Simulation summary

formula  symmetry  case  functional  remark  result
vitreous ZrO2  -  reaction Zr-O + CH3OH → Zr-OCH3 + H-O of one molecule with one Zr-O bond, single typical site: bond length 2.05 Å, Zr under attack with 6 O neighbors, departing O with 3 Zr neighbors and angles to the bond of 99° and 125°  r²SCAN+rVV10  this method missed its lab check on reaction energies; a learned potential made the glass; other bonds change too; the search is unsure in glasses with a metal; the molecule splits at another bond first  overall reaction energy from the free gas molecule and guest-free glass to the product (negative if downhill) 2.27 eV
amorphous In-Zn-O with In:Zn = 1:5  -  O atom (neighbours Zn at 1.98 Å (which has 4 O), Zn at 2.05 Å (4 O), Zn at 2.05 Å (4 O), In at 2.22 Å (5 O); 2.46 Å from the defect) at an O vacancy (charge +2; the missing O was bonded to 1 In and 3 Zn; nearest metals Zn at 2.2 Å, In at 2.3 Å, Zn at 2.3 Å, Zn at 2.5 Å and Zn at 3.3 Å), 1 eV smearing, energy calibration from the experimental ZnO peak position  LAK with a full core hole on r²SCAN geometries  not checked against measurements; a learned potential made the glass  maximum cross section σ_max of the sole O K-edge absorption peak 1.21 Mb
B1-phase ZnS with Mg occupying 41.7% of cation sites  -  cell and ions relaxed to zero stress, single Zn28Mg20S48 SQS cell  DFT (r2SCAN)  not checked against measurements  a-axis lattice constant 5.125 angstrom
Ge  Fd-3m  Ti on Ge's site at the 30° Shockley partial, Burgers vector 1/6⟨112⟩, line along ⟨110⟩, glide plane (111), core structure: glide set, with its core atoms paired along the line, one defect per 16.1 Å of line  DFT (r2SCAN)  -  Ti nearest-neighbour distance at the dislocation core (q = 0) 2.49 angstrom; Löwdin Q(Ti), core site, charge state 0 0.78 e; lowest-energy site to core center distance (q = 0) 1.5 angstrom; excess Voronoi volume, in the undecorated dislocation core, of the lowest-energy site for defect charge 0 1.7 %
GaSb  F-43m  O substituting for Sb at the (110) antiphase boundary, in the q = +1 charge state  r²SCAN (VASP)  not checked against measurements; the charge may not stay on the guest; may be too low, as whole planes slid  segregation energy at the site closest to the fault plane (negative = bound) 0.060 eV; ΔE_seg (most favorable site near the fault, negative = segregation favored) -0.065 eV
reaction Ir(MeCp)(cod)* → Ir(cod)* + (MeCp)* on Ir(111) precovered with 7.4 O per nm²  -  1.61 nm² cell, cod: 1,5-cyclooctadiene  r²SCAN+rVV10//rev-vdW-DF2  the same calculation in rev-vdW-DF2 missed its lab check on clean surfaces' barriers; any barrier to entering the layer is left out; DFT didn't follow the whole path  energy of the activated complex relative to the reactant in the gas phase -0.02 eV
α-quartz SiO2  -  complex formed by an interstitial hydrogen atom and substitutional phosphorus on the silicon site, overall spin moment 1 μB when the defect charge is +1, 0 μB when it is 0, metastable arrangement when it is +1  HSE06 + one-dimensional multiphonon theory  one charge is never the lowest (negative U); the carrier changes its orbital on the way; one vibration describes it poorly; from an extrapolated curve; such values missed their lab check badly, and real capture can be far faster  direct nonradiative multiphonon hole capture cross section at T = 300 K, initial charge state 0 1.6e-15 cm²; direct nonradiative multiphonon hole capture cross section at T = 150 K, initial charge state 0 2.3e-15 cm²; direct nonradiative multiphonon hole capture cross section at T = 450 K, initial charge state 0 1.2e-15 cm²; direct multiphonon hole capture coefficient at 300 K for the defect in charge state 0 8.8e-09 cm³/s; E_a(σ_p) near 300 K, q = 0 before capture -0.02 eV
vitreous SrTiO3  -  reaction Ti-O + H2 → Ti-H + H-O of one molecule with one Ti-O bond, one typical scissile bond of 1.99 Å, first coordination shell of the attacked Ti: 5 O, of the leaving O: 2 Ti, 2 Sr at 86°, 97° and 101° from the bond  PBE0-D3(BJ) on r²SCAN+rVV10 geometries  a learned potential made the glass; reducing the cations instead may be far more favourable  calculated zone-center band gap of the transition-state supercell 5.11 eV; calculated zone-center band gap of the reacted supercell 4.84 eV
monoclinic HfO2  -  interstitial silicon atom  hybrid DFT (HSE06)  a lower state may be missing; this method missed its lab check  minimum stable charge state -2 e
S-substituted Si (Fd-3m, dopant site fraction 3.12%, dopant density 1.5×10²¹ cm⁻³)  -  periodically repeated neutral dopants, lattice constants fixed at the undoped r2SCAN values, no SOC  TASK on r²SCAN geometries  not checked against measurements; its carriers are neither clearly free nor bound  energy shift of the top of the valence band on doping, with the cores of the host atoms lined up -0.207 eV; band-unfolding weight of the VBM state 92 %; S character of the VBM 3.2 %
amorphous-phase Ga2O3  -  O atom (neighbours Ga at 1.90 Å (which has 4 O), Ga at 1.90 Å (4 O), Ga at 1.98 Å (5 O)), defect-free, melt-quenched sample 8, broadened by 1 eV, energy scale aligned to the experimental peak of ZnO  LAK with a full core hole on r²SCAN geometries  not checked against measurements; a learned potential made the glass  O K-edge absorption cross section at the 1st of 3 peaks 1.17 Mb; O K-edge XANES peak height (absolute cross section, 2nd of 3 peaks) 0.87 Mb; σ_abs at the 3rd of 3 O K-edge peaks 0.42 Mb
Cl diffusion along the coincidence interface of Cu(111) with bcc Ta(110)  -  14:10 coincidence cell, rotation angle 10.2°, Ta strained by 3.1% and -2.7%  RPBE  the same calculation in r2SCAN missed its lab check; an idealized interface  total activation energy for diffusion along [-101] 1.93 eV; total activation energy for diffusion along [1-21] 1.93 eV; activation energy difference relative to bulk diffusion, along the easiest direction 0.68 eV; minimum Q_gb plus segregation energy, relative to lattice diffusion -0.52 eV
1L AgSbP2S6 (CuInP2S6 prototype)  -  second-lowest form kept from a search in a 2×1 cell, on the polar form's lattice, space group P21  r²SCAN+rVV10  not checked against measurements; it has no polar well; only roughly relaxed, and may have returned to the polar or another known form  energy difference from the polar phase 1 meV per 10-atom cell; magnitude of the electrostatic potential step across it 0.01 V; separation of the two outermost atomic planes 3.71 angstrom
Pd2Si  P-62m  substitutional aluminum on the silicon site, lowest-energy inequivalent site  PBEsol on r²SCAN geometries  not checked against measurements  defect formation energy of dissolved Al, chemical potentials fixed by bulk Al and bulk Si -0.22 eV
amorphous InGaZnO_x (In/Ga/Zn molar ratio 2/1/3)  -  mean spectrum of 8 random O atoms, defect-free, melt-quenched sample 6, broadened by 1 eV, energy scale aligned to the experimental peak of ZnO  LAK with a full core hole on r²SCAN geometries  such values missed their lab check; a learned potential made the glass  O K-edge absorption threshold (taken at a cross-section of 0.25 Mb) 531.81 eV; centre of gravity of the oxygen K-edge X-ray absorption spectrum over 528–548 eV 538.37 eV; X-ray absorption peak energy E_p (O K edge, 1st of 2 peaks) 534.1 eV; photon energy of O K-edge absorption peak 2 of 2 538.2 eV
amorphous InGaZnO_x (In/Ga/Zn molar ratio 1/4/1)  -  O atom (bonded to 3 Ga; 3.45 Å from the defect) at interstitial H (charge -1; as a hydroxyl; nearest metals Ga at 2.4 Å, Ga at 2.6 Å, Zn at 2.7 Å, Ga at 2.8 Å and In at 3.0 Å)  HSE06 on r²SCAN geometries  such values missed their lab check; a learned potential made the glass; it may ionize in a larger cell; metals trap two of the electrons, and in HSE06 such forms are almost never as stable as charge +1  ¹⁷O quadrupole coupling constant (C_Q) 5.38 MHz
aqueous oxidation of the Si-Sb bond of SiF3-SbH2 (a cluster model of antimony-doped silicon) by HO2⁻  -  3 extra explicit H2O, [etchant] = 1 M, multistep oxidation pathway  ωB97M-V/SMD//B3LYP-D4  this method missed its lab check  ΔE_elec of the reactant complex vs. separated reactants -25.3 kJ/mol; electronic energy of the intermediate (IM, adduct) relative to the separated-reactant asymptote -114.4 kJ/mol; electronic energy of the second transition state relative to the separated reactants, Sb-O forms, Si-Sb breaks, O-O breaks and H transfer -83.9 kJ/mol; electronic energy of the post-reaction complex with respect to the separated reactants -558.4 kJ/mol
CCHNH2 adsorbed on Co/Si-terminated CoSi2(110)  -  -  rev-vdW-DF2  -  net Bader charge of the adsorbate -1.19 e; ΔΦ_ads at an area of 1.21 nm² per adsorbate -0.95 eV; highest adsorbate normal-mode frequency (harmonic approximation) 3602 cm⁻¹
CuAu-I ordered InGaAs2  P-4m2  Be on Ga's site next to Te on As's site, In and Ga in alternate (001) planes (the real alloy is mostly random), charge 0, Cs symmetry, local vibrational mode: the 2nd highest of 3  DFT (r2SCAN)  -  fractional contribution of the defect's beryllium atom to the kinetic energy of the mode 0.93; fraction of the mode's kinetic energy on an As atom 2.30 Å from the defect's Be (larger fraction of 2 such atoms) 0.03; kinetic energy distribution (KED) fraction for the more weakly contributing of 2 As atoms located 2.30 Å from the defect Be 0.03; inclination to the c axis of the motion of the beryllium atom in the defect 89 deg
cleavage of SiHCl3* into SiHCl2* + Cl* on a tetragonal MoSi2(112) slab terminated by Si and pre-covered by 2.4 (CH3)3CN per nm²  -  in-plane cell area 1.65 nm²  harmonic transition-state theory on rev-vdW-DF2  this method missed its lab check on clean surfaces' barriers; the barrier may be too low, as DFT didn't follow the whole path  log10 k_fwd (s⁻¹) at 200 °C -4.8; log10 k_fwd (s⁻¹) at 300 °C -1.9; log10 k_fwd (s⁻¹) at 400 °C 0.1; log10 of the unblocked reaction probability per gas-surface encounter at 300 °C (no blocking by the layer) -15.0
aqueous oxidation of an edge SiHF-Si linkage in an H-terminated 10-atom Si cluster that represents the (100) surface, by H2O2 in the presence of the F⁻ ion  -  3 extra explicit H2O, preassociated etchant at 1 mol/L, multistep oxidation  r²SCAN-D4/SMD//B3LYP-D4  this method missed its lab check  Gibbs free energy of the reactant complex relative to the separated reactants at 25 °C 18.4 kJ/mol; free energy of intermediate 1 (adduct) at 25 °C with respect to the separated reactants 19.4 kJ/mol; ΔG(separated reactants → TS2) at 25 °C with 2 H transfers in TS2 22.5 kJ/mol; Gibbs free energy of the second intermediate (adduct) relative to the separated reactants at 25 °C 19.4 kJ/mol; Gibbs energy of the third transition state relative to the separated reactants (2 Si-O bonds form, Si-Si breaks and O-O breaks, 25 °C) 26.2 kJ/mol; relative Gibbs energy of the post-reaction complex (25 °C, separated reactants as zero) -489.8 kJ/mol
gas-phase protolysis TaH3Cp2 + HCl → TaH2Cp2Cl + H2  -  -  transition-state theory with Eckart tunneling on ωB97M-V//ωB97X-D3(BJ)  this method missed its lab check on rates  log10(k_∞/cm³ molecule⁻¹ s⁻¹) at 100 °C -22.5; log10(k_∞/cm³ molecule⁻¹ s⁻¹) at 200 °C -20.4; log10(k_∞/cm³ molecule⁻¹ s⁻¹) at 300 °C -18.9; log10(k_∞/cm³ molecule⁻¹ s⁻¹) at 400 °C -17.9
5-layer stack of InSe in AbbA CaaC BccB CaaC AbbA stacking  -  atomic planes listed from the bottom, A/B/C for anions and a/b/c for cations  HSE06 on r²SCAN+rVV10 geometries  not checked against measurements  E_VBM − E_vac (top-side vacuum, k at 0.07 of Γ→K) -5.873 eV; layer 1 contribution to the VBM (layers counted from the bottom) 9 %; layer 2 contribution to the VBM (layers counted from the bottom) 24 %; layer 3 contribution to the VBM (layers counted from the bottom) 33 %; layer 4 contribution to the VBM (layers counted from the bottom) 24 %; layer 5 contribution to the VBM (layers counted from the bottom) 9 %
rutile TiO2 with 1 Ti replaced by La and 1 interstitial lithium in a supercell of 16 formula units  -  lowest-energy configuration found, zero stress, space group P1  DFT (PBEsol)  not checked against measurements; the rutile cell is partly reconstructed; the rutile cell can't hold a distortion that may lower it  calculated energy gap 2.10 eV
the reaction CH3NH2* → CH3NH* + H* on Al-terminated D023-ZrAl3(110)  -  -  rev-vdW-DF2  not checked against measurements  reaction energy relative to isolated adsorbed species, without coadsorbate interactions -0.79 eV
Ni2Si  Pnma  Co2Si structure with b < a < c, under uniaxial tensile stress in the [100] direction  DFT (PBEsol)  -  true stress at 8.8% tensile strain 5.82 GPa; true stress at 10% tensile strain 5.52 GPa
partially F-exchanged Cl–Si(100)-(2×1), one Cl per dimer atom before 6.8 exchanges of Cl for F per nm²  -  one impact of a neutral 25 eV Ar atom, impinging along the normal, aimed 0.1 Å from the highest Si, with the line 0.59 Å from an F atom 1.5 Å over the top and 0.10 Å from an Si atom in the top level, surface at 0 K, depths below the host's highest atom (above it negative)  r²SCAN molecular dynamics  one trajectory, not a mean  instantaneous slab kinetic energy (t = 63.8 fs) 15.91 eV; instantaneous slab kinetic energy (t = 104.9 fs) 10.87 eV; instantaneous slab kinetic energy (t = 146.2 fs) 5.42 eV; instantaneous slab kinetic energy (t = 215.2 fs) 6.96 eV; instantaneous slab kinetic energy (t = 248.2 fs) 6.76 eV; instantaneous slab kinetic energy (t = 290.2 fs) 8.72 eV
Th diffusion along the coincidence interface of Ir(111) with N-terminated wurtzite AlN(000-1)  -  4:3 lattice match, 30° rotation, strains of 1% and 1% in AlN  DFT (r2SCAN)  this method missed its lab check; an idealized interface; may depend on the cell's width  Th interstitial(cy) migration barrier along [-101] 2.06 eV; Th interstitial(cy) migration barrier along [1-21] 2.06 eV
cubic Sc2O3  -  substitutional gadolinium on the scandium site, Wyckoff position 24d, 6 O neighbors, mean distance 2.12 Å, chemical potentials referenced to the elemental phases (Δμ_i = 0)  rev-vdW-DF2 with HSE06 band edges  the guest's 4f shell is frozen; not checked against measurements  E_form (E_F at midgap) 0.90 eV; preferred defect charge q with the electron chemical potential at mid-gap 0.00 e
diffusion of the pair of substitutional Cu and a vacancy on Ni sites along the Σ5 (310)[001] symmetric tilt grain boundary in CsCl-type NiAl  -  -  RPBE  not checked against measurements  defect formation energy at the boundary minus that of the same defect in bulk NiAl -0.47 eV
corundum (Al2O3)  -  substitutional nickel on the aluminum site, spin magnetic moments of 1 and 2 μB in charge states 0 and -1, respectively  DD-r²SCAN  a lower electronic state was found; such values missed their lab check  Franck–Condon shift d_FC in charge state 0, from the geometry of charge state -1 1.28 eV; S (q = 0, from the q = -1 geometry) 17; effective phonon energy ħΩ in charge state 0, along the 0/-1 configuration coordinate 64 meV; Franck–Condon shift d_FC in charge state -1, from the geometry of charge state 0 1.49 eV; S (q = -1, from the q = 0 geometry) 21; effective phonon energy ħΩ in charge state -1, along the 0/-1 configuration coordinate 65 meV
N substituting for O near the interface of Al2O3 on GaN(0001)  -  interface 1: amorphous Al2O3 on the (0001) Ga-terminated face of GaN, site 1.1 Å into the Al2O3, bonded to 2 Al + 1 Ga  hybrid DFT (HSE06)  one site in one model; a metastable level; includes a wider rearrangement of the stack; its depth differs with its charge; this method missed its lab check  E(+2/+1) − E_V, with E_V of GaN 0.95 eV; conduction band minimum of GaN minus the (+2/+1) charge transition level 2.26 eV; defect level (+2/+1) above E_V of a-Al2O3 1.49 eV; E_C − E_t (+2/+1, a-Al2O3) 3.95 eV